[PET-MAD, on structures that it relaxed and DFT didn't] BaAcSiO3N (No. 62), (101) surface plane (remark: on (101), next to Ac, Ba and N): machine-learned force field (MLFF) energy of side-by-side H2 dissociation products at MLFF-optimized geometries = -1.26 eV
[r2SCAN] Na3SbO3 (No. 217): density ρ = 3.74 g cm⁻³, E_coh = 3.74 eV/atom